Simulation summary

Within ωB97M-V//r2SCAN+rVV10, the reaction Si-H* + SiMe3(NMe2) → Si-SiMe3* + HNMe2 (ligand exchange on a hydrogen-ended surface) on Si(111):H with one H bonded to each outermost Si (1.15 nm² supercell) (remark: not checked against measurements) is found to have a forward reaction barrier from the adsorbed state of 1.54 eV, an apparent activation energy (TS relative to the separated reactants) of 1.08 eV, a reverse activation barrier measured from the adsorbed final state of 1.29 eV and an overall activation energy, largest rise from any state to a later one, with desorption included of 1.54 eV.
The etch step (*O)SiF3 + HCl(g) → *OH + SiClF3(g) (HCl breaking the last Si-O back bond; once the site has reacted with 1 HF) on F/SiO2(0001) (α-quartz, F coverage 9.7 nm⁻²) (cell area 1.44 nm²) was studied in HSE06-D3(BJ)//r2SCAN+rVV10 (remark: r2SCAN+rVV10 missed its lab check on barriers; a higher saddle may lie on the way), where its ΔE‡ relative to the adsorbed reactants equals 1.69 eV, its E(TS) − E(separated reactants) equals 1.48 eV, its E(TS) − E(adsorbed products) equals 1.53 eV and its overall activation energy (maximum energy rise from any state to any later state, desorption included) equals 1.69 eV.